First-principles data

amorphous InGaZnO4, reaction Ga-O + HF → Ga-F + H-O of one molecule with one Ga-O bond, at one 1.89 Å bond picked for a low product, with the attacked Ga bonded to 5 O, and the leaving O to 2 Ga and 1 Zn at angles of 96° and 149° to the bond, before the molecule comes
functional: r2SCAN+rVV10
remark: a learned potential made the glass
Bader charge on the attacked Ga atom: 1.93 e
Bader charge of the leaving oxygen: -1.28 e